## gas-phase abstraction Ni(acac)2 + Cl → Ni(CH3C(O)CHC(CH2)O)(acac) + HCl, acac: acetylacetonate
transition-state theory with Eckart tunneling on PW6B95-D3(BJ)//ωB97X-D3(BJ) results
remark: not checked against measurements; a ground state's spin is unsure
log10 of the high-pressure-limit rate constant (cm³ molecule⁻¹ s⁻¹) at 100 °C: -9.5
log10 of the high-pressure-limit rate constant (cm³ molecule⁻¹ s⁻¹) at 200 °C: -9.7
log10 of the high-pressure-limit rate constant (cm³ molecule⁻¹ s⁻¹) at 300 °C: -10.0
log10 of the high-pressure-limit rate constant (cm³ molecule⁻¹ s⁻¹) at 400 °C: -10.3

## free-standing (100) slab of polar orthorhombic (Pca21) ZrO₂ with 12 cation layers, polar axis [001], no adsorbates
r2SCAN+rVV10 results
remark: this method missed its lab check
percentage change from bulk in the separation of cation layers 1 and 2 (labelled from the surface inwards, mean of upper and lower faces): 1.2 %
percentage change from bulk in the separation of cation layers 2 and 3 (labelled from the surface inwards, mean of upper and lower faces): 0.7 %
percentage change from bulk in the separation of cation layers 3 and 4 (labelled from the surface inwards, mean of upper and lower faces): 0.3 %
percentage change from bulk in the separation of cation layers 4 and 5 (labelled from the surface inwards, mean of upper and lower faces): 0.1 %
percentage change from bulk in the separation of cation layers 5 and 6 (labelled from the surface inwards, mean of upper and lower faces): 0.0 %
percentage change from bulk in the separation of cation layers 6 and 7 (labelled from the surface inwards, mean of upper and lower faces): 0.0 %

## a Si dangling bond (backed by three N) near the interface of Si3N4 on the polar faces of GaN, 1.0 Å into the amorphous Si3N4 from interface 2, the N face, (000-1), of GaN against Si3N4, total charge 0, reaction: Si-H + H′2 → Si-H′ + HH′
r2SCAN + transition-state theory with a kT/h prefactor results
remark: one path at one site in one model; not checked against measurements
base-10 logarithm of the zero-point-corrected forward rate in s⁻¹ at 125 °C: -8.5
base-10 logarithm of the zero-point-corrected forward rate in s⁻¹ at 400 °C: 0.5
log10 of the ZPE-corrected reverse rate constant in s⁻¹ at 125 °C: -17.9
log10 of the ZPE-corrected reverse rate constant in s⁻¹ at 400 °C: -5.1

## ordered In₀.₇₅Al₀.₂₅As [P4̄3m], Zr substituting for Al (ZrAl), ordered alloy, elemental reference states for all atomic chemical potentials
rev-vdW-DF2 with HSE06 band edges results
remark: not checked against measurements
defect formation energy E^f for a mid-gap Fermi level: 0.31 eV
favored charge state for the Fermi level at the gap center: 1 e

## (101) surface of α-cristobalite SiO₂ with a single-silanol density of 4.9 nm⁻², O atom (in C2H8HfInO3; bonded to Hf and In; accepting an H bond from O) of the adsorbed product of the step Hf-O-H* + InMe3 → Hf-O-InMe2* + CH4 (earlier: HfCl4 binds at O-H and loses Cl as HCl, then H2O replaces the grafted group's Cl with OH, releasing HCl (three times)), 0.61 nm⁻² coverage
HSE06 ΔSCF on r2SCAN+rVV10 geometries results
remark: not checked against measurements; the product may have lower forms
O 1s core-level shift with respect to O bound to 2 H atoms in gaseous H₂O: -4.42 eV

## bare Mo(110) surface relative to amorphous SiO₂ with 4.1 OH nm⁻², initial uptake of GaCl3 after the inhibitor aniline (100 Pa; a layer with a one-molecule gap in each cell wherever it stays), p_precursor = 10 Pa
transition-state theory on rev-vdW-DF2//r2SCAN+rVV10 (no better than guessing on published processes) results
remark: this method missed its lab check on sticking probabilities; first steps on ideal surfaces, not a film's selectivity; one patch of a glass that a learned potential made; the slab has a lower form; this approach missed its lab check on selectivity; uptake on Mo(110) may be too high
base-10 logarithm of the uptake rate on Mo(110) relative to SiO₂ at 150 °C: 1.0
base-10 logarithm of the uptake rate on Mo(110) relative to SiO₂ at 250 °C: 1.5
base-10 logarithm of the uptake rate on Mo(110) relative to SiO₂ at 350 °C: 2.0

## gaseous MgF(OH)⁺, doublet, cation of: fluoro(hydroxo)magnesium
ωB97X-D3(BJ) results
charge on the Mg atom from Hirshfeld population analysis (HPA): 1.09 e
charge on the F atom from Hirshfeld population analysis (HPA): -0.39 e
Hirshfeld (stockholder) charge of coordinated OH: 0.30 e
Hirshfeld spin on Mg: 0.03
Hirshfeld spin on F: 0.00
Hirshfeld spin population of the OH ligand: 0.97

## a-Al₂O₃ with an OH site density of 7.2 sites/nm², 1-hexyne adsorbed, 1.11 nm² of surface per supercell
transition-state theory on r2SCAN+rVV10 results
remark: not checked against measurements; includes a surface proton's move; one patch of a glass that a learned potential made; the slab has a lower form
Arrhenius desorption activation energy of the intact molecule at 250 °C: 0.75 eV
lg(A/s⁻¹) for desorption of the undissociated molecule, T = 250 °C: 17.1
150 °C rate constant for desorption as the intact molecule, as log10(k/s⁻¹): 8.2
250 °C rate constant for desorption as the intact molecule, as log10(k/s⁻¹): 9.9
350 °C rate constant for desorption as the intact molecule, as log10(k/s⁻¹): 11.0
450 °C rate constant for desorption as the intact molecule, as log10(k/s⁻¹): 11.8

## interface model of monoclinic HfO₂(001) on a-SiO₂, interstitial Hf (charge -2; 1.1 Å into the amorphous SiO2 from the interface; nearest its centre are Hf at 0.0 Å, O at 1.9 Å and O at 2.0 Å) in a stack
PBEsol on HSE06 geometries results
remark: atoms' shifts narrowly missed their lab check; one small model of the interface; includes a wider rearrangement of the stack; atoms move off their sites
defect-induced Si 2p BE shift in the initial-state approximation (one atom, 3.3 Å from the defect center): -3.26 eV
initial-state Hf 4f BE shift due to the defect for the atom with the lower of 2 distinct values 3.4 Å from its center: -1.06 eV
defect-induced Hf 4f core-level binding energy shift (initial-state approximation, mean of 2 atoms at 3.4 Å from the defect centre, higher-valued of 2 groups there): -0.73 eV
initial-state Si 2p BE shift due to the defect for the atom with the lower of 2 distinct values 3.5 Å from its center: -2.31 eV
defect-induced Si 2p XPS binding energy shift in the initial-state approximation for the one atom of the higher-valued of 2 types located 3.5 Å from the center of the defect: -0.87 eV
initial-state O 1s BE shift due to the defect for the atom with the lower of 2 distinct values 3.7 Å from its center: -1.48 eV

## gaseous Zn(NMe2)⁻, singlet, anion of: (dimethylamido)zinc
ωB97X-D3(BJ) results
distance between the zinc and nitrogen atoms: 2.026 Å

## gas-phase negative ion formation via e⁻ + HfHF₃ → HfHF₂ + F⁻
PBE0-D3(BJ)//ωB97X-D3(BJ) results
remark: not checked against measurements
thermodynamic threshold (T = 0 K): 3.75 eV

## BN [F4̄3m], interstitial Ni atom (Niᵢ)
r²SCAN results
remark: a lower state may be missing
no. of unpaired e⁻ (charge +2): 2
no. of unpaired e⁻ (charge +1): 1
no. of unpaired e⁻ (charge 0): 0.0
no. of unpaired e⁻ (charge -2): 0.0
Ni local moment for q = +2 (PAW sphere): 1.23 μ_B
Ni local moment for q = +1 (PAW sphere): 0.39 μ_B

## Hf(CH₃)F₃···Al(CH₃)₂F product complex formed by gas-phase ligand exchange between HfF₄ and Al(CH₃)₃, calculated as a singlet
PBE0-D3(BJ)//ωB97X-D3(BJ) results
remark: not checked against measurements
enthalpy change from the free reactants at 298 K: -130.2 kJ/mol

## single In atom on free-standing graphene with a mono-H-terminated divacancy (4 rim atoms, one H each), adatom at its binding site
r2SCAN+rVV10 results
Q_B(In): 0.62 e
shortest In–C distance d_min: 2.62 Å

## amorphous In-Zn-O with In:Zn = 1:5, Zn atom (bonded to 4 O; 2.52 Å from the defect) at interstitial H (charge -1; as a hydroxyl; nearest metals Zn at 2.4 Å, Zn at 2.5 Å, In at 2.6 Å, Zn at 2.7 Å and In at 2.9 Å)
r²SCAN results
remark: not checked against measurements; a learned potential made the glass; it may ionize in a larger cell; metals trap two of the electrons, and in HSE06 such forms are almost never as stable as charge +1; without the cell's charged background, about 0.2 eV higher per unit of positive charge; with the core hole its sign may differ
initial-state Zn 1s core-level binding energy shift relative to the Zn average in the defect-free film: -0.44 eV
initial-state Zn 1s core-level binding energy shift relative to the same atom in the defect-free structure: -0.13 eV

## amorphous In-Ga-O with In:Ga = 3:1, O atom (bonded to 2 In and 1 Ga; 2.73 Å from the defect) at an O vacancy holding one H (charge -1; as H on metal; the missing O was bonded to 2 In and 2 Ga; nearest metals Ga at 2.0 Å, In at 2.2 Å, In at 2.4 Å, Ga at 2.5 Å and Ga at 3.3 Å)
r²SCAN results
remark: not checked against measurements; a learned potential made the glass; it may ionize in a larger cell; metals trap two of the electrons, and in HSE06 such forms are almost never as stable as charge +1; includes a lasting rearrangement of the glass; without the cell's charged background, about 0.2 eV higher per unit of positive charge; with the core hole its sign may differ
initial-state O 1s core-level binding energy shift relative to the O average in the defect-free film: -0.30 eV
initial-state O 1s core-level binding energy shift relative to the same atom in the defect-free structure: 0.27 eV